Computed values

Crystal; Symmetry; Case; Theory; Remark; Result
amorphous SiO2 surface with an OH density of 4.1 nm⁻²; -; "reaction [C4H10O3P]* + Ru(PhEt)(Et-chd) → [C4H10O3P]Ru(PhEt)* + Et-chd (Ru(PhEt)(Et-chd) = (1-ethyl-1,4-cyclohexadiene)(ethylbenzene)ruthenium) at a full inhibitor layer of butylphosphonic acid (bound by BuPO3H2 + OH* → PC4H10O3* + H2O; 3.4 per nm²), surface cell area 1.45 nm², p = 10 Pa"; transition-state theory on HSE06-D3(BJ)//r2SCAN+rVV10; "not checked against measurements; no saddle was found; one patch of a glass that a learned potential made; the products lie above the transition state; the slab has a lower form; with estimated vibrations"; log10 of the reaction probability at 250 °C -26.4
β-Si3N4(0001) with 6.0 NH2 and 6.0 NH per nm²; -; "reaction N-Hf(C5H5)(NMe2)2* + NH3 → N-Hf(C5H5)(NH2)(NMe2)* + HNMe2 (co-reactant's ligand exchange; following N-H* + HfCp(NMe2)3 → N-Hf(C5H5)(NMe2)2* + HNMe2; the grafted Hf is bonded to one NH of the surface), 1.50 nm² cell"; RPBE//r2SCAN+rVV10; not checked against measurements; "adsorption energy of the reactant before it reacts (negative values mean binding) 0.04 eV; net reaction energy including product desorption, from separated reactants to separated products -0.28 eV; reaction energy ΔE, separated reactants → separated products, at the most favorable site found -0.56 eV; energy change from separated reactants to products still adsorbed on the surface 0.71 eV; desorption energy of the gas-phase product -0.99 eV"
dinickel silicide; Pnma, No. 62; (110) surface plane, outer planes as cut: Ni/Ni/Ni/Si at depths of 0.0/0.2/0.6/0.8 Å, axes: 5.0 × 3.7 × 7.0 Å; rev-vdW-DF2; not checked against measurements; "surface energy per unit area (at mid-range chemical potentials) 2.4 J m⁻²; surface energy per unit area (Si-poor limit) 2.3 J m⁻²; surface energy per unit area (Si-rich limit) 2.5 J m⁻²"
trigonal tellurium; -; fluorine interstitial defect; DD-RSH-CAM; "an unsure finite-size correction; a lower state may be missing; spin-orbit coupling matters here, and is left out; this method missed its lab check"; "E(1+/1−) - E_VBM 0.29 eV; E_CBM - E(1+/1−) 0.15 eV"
gas-phase ion-pair formation e⁻ + Ge(OEt)4 → Ge(OEt)3⁻ + OEt⁺ (rearranged) + e⁻; -; -; ωB97M-V//ωB97X-D3(BJ); not checked against measurements; thermodynamic threshold (T = 0 K) 7.46 eV
H/Si(111) at a coverage of one H on every top-layer Si atom; -; etch step (*Si)GeI3 → *SiI + GeI2(g) (GeI2 leaving), A_cell = 1.15 nm²; HSE06-D3(BJ)//r2SCAN+rVV10 with a ωB97M-V cluster correction; r2SCAN+rVV10 missed its lab check on barriers; Ea 1.12 eV
HfO2; Pca21; vacancy of Hf next to a vacancy of O, charge -1, spin 1/2, on the O site with 3 Hf at a mean 2.10 Å, about C1 symmetry, nucleus: Hf with 7 O at 2.06 to 2.25 Å, 3.79 Å from the atom with the most spin; DD-PBE0 on HSE06 geometries; "this charge is never the stable one; the electron may be partly the host's own; the isotropic part lacks core polarization"; "isotropic component of the ¹⁷⁷Hf hyperfine tensor -5.66 MHz; axial part (A∥ − A_iso)/2 of the ¹⁷⁷Hf hyperfine tensor 1.17 MHz"
Ti_6 cluster adsorbed on bare tetragonal W2N(001) adopting the β-Mo2N structure; -; lowest-energy isomer identified, without surface reaction; RPBE; "the same calculation in r2SCAN+rVV10 missed its lab check; a larger cell may hold a lower, longer shape; rests on an intact structure that is metastable against reacting with the surface; the surface is metastable, as it has a lower form"; "average adatom–adatom binding energy per atom of the cluster, isolated-adatom reference (positive = attractive) 0.48 eV; dissociation energy for loss of one atom as an isolated adatom 0.69 eV; energy per metal atom referenced to the bulk phase of the metal -0.04 eV; Eb = (E_slab + n E_atom − E_cluster/slab)/n 4.85 eV; splitting energy into 4-atom + 2-atom adsorbed clusters 0.79 eV; splitting energy into 3-atom + 3-atom adsorbed clusters 1.71 eV"